First-principles data

DFT (r2SCAN) gives a free-standing 1.11 nm thick (001) film of NiSi (space group Pnma) (16 atomic layers, both faces Si-terminated and cut 0.59 Å above the next Ni layer, with 5.9 Cl atoms/nm² adsorbed in an ordered layer on the top face) (remark: this method missed its lab check on elements' work functions) a (Φ_top + Φ_bottom)/2 of 4.82 eV.
optB88-vdW on rev-vdW-DF2 geometries gives an ordered monolayer of the alkyne C14H26 (R-C≡CH → RCC* + ½ H2, R = dodecyl) on unmodified silver (111) (packing density 4.63 molecules/nm², 1 per supercell) (remark: not checked against measurements; noisy by about 0.05 eV) a substrate work function before coating of 4.80 eV.